Calculated properties

When FeO (wüstite, Fm-3m) is measured, the formation enthalpy is -272 kJ/mol (298.15 K, actual composition about Fe0.95O). Within r²SCAN+U, monoclinic iron oxide (FeO) [P2] is found to have an enthalpy of formation of -1.42 eV atom⁻¹.